Simulation summary

[rev-vdW-DF2] Sc in place of one Ti atom 2.2 Å below the Ti(0001) surface (remark: magnetic, but relaxed without spin): height of Sc above the clean surface's top atoms = -2.14 Å, displacement of Sc from the lattice site = 0.03 Å, distance from Sc to the nearest Ti = 2.82 Å, Bader charge of Sc = 0.91 e, largest displacement of a host atom = 0.13 Å
[rev-vdW-DF2] Sc_Mo defect 1.2 Å beneath the Si-terminated hexagonal MoSi2(10-11) surface: height of Sc above the clean surface's top atoms = -0.79 Å, displacement of Sc from the lattice site = 0.42 Å, distance from Sc to the nearest Si = 2.66 Å, Bader charge of Sc = 1.35 e, largest displacement of a host atom = 0.31 Å